We ran HSEsol on NaAlS2 [Pmc21] and found that its theoretical smallest direct band-gap energy E_g,dir is 3.55 eV, its ρ_calc is 2.09 g/cc and its energy relative to competing phases is 36 meV/atom.

We ran HSE06 on KB₂PO₆ [No. 9] and found that its theoretical smallest direct band-gap energy E_g,dir is 8.05 eV.

When Na4PdPtO4 [Pmmm] is calculated with HSE06, the theoretical smallest direct band-gap energy E_g,dir is 3.20 eV.

Measurements on NaO2 (Pnnm) find a density of 2.25 g/cm³ (marcasite type (III), below -77 C). When marcasite sodium superoxide is calculated with HSE06, the theoretical smallest direct band-gap energy E_g,dir is 2.58 eV and the ρ_calc is 2.22 g/cc.

We ran HSE06 on Sr₂FeSbO₆ [No. 12] and found that its theoretical smallest direct band-gap energy E_g,dir is 3.55 eV and its ρ_calc is 6.01 g/cc.

We ran r2SCAN+U on Cs3CoFeO5 [Pm] and found that its theoretical smallest direct band-gap energy E_g,dir is 1.38 eV.

When Gd₃CHSe₂ [No. 194] is calculated with PBE, the theoretical smallest direct band-gap energy E_g,dir is 0.39 eV.

We ran PBE0 on cubic perovskite CsYbF₃ [No. 221] and found that its theoretical smallest direct band-gap energy E_g,dir is 2.56 eV, its ρ_calc is 6.01 g/cc and its energy relative to competing phases is -15 meV/atom.

When triclinic NaTiSi₂O₆ is calculated with r2SCAN+U, the theoretical smallest direct band-gap energy E_g,dir is 1.90 eV.

When KNaB₂S₄ [No. 2] is calculated with HSE06, the theoretical smallest direct band-gap energy E_g,dir is 4.22 eV.

We ran PBE on Hf3Ni3Sb4 [I-43d] and found that its theoretical smallest direct band-gap energy E_g,dir is 0.76 eV.

When Zn₃Al₂S₆ [No. 146] is calculated with r2SCANh, the theoretical smallest direct band-gap energy E_g,dir is 3.82 eV, the ρ_calc is 3.23 g/cc and the energy relative to competing phases is 26 meV/atom.

When RbBaAsO₄ [No. 12] is calculated with HSE06, the theoretical smallest direct band-gap energy E_g,dir is 5.88 eV, the ρ_calc is 4.91 g/cc and the energy relative to competing phases is 54 meV/atom.

When Na₂RaSb₂ [No. 139] is calculated with HSE06, the theoretical smallest direct band-gap energy E_g,dir is 0.42 eV.

We ran r2SCAN on LuTaO4 [I41/amd] and found that its theoretical smallest direct band-gap energy E_g,dir is 4.89 eV.

We ran HSE06 on LiF·H2O [P2] and found that its theoretical smallest direct band-gap energy E_g,dir is 8.41 eV.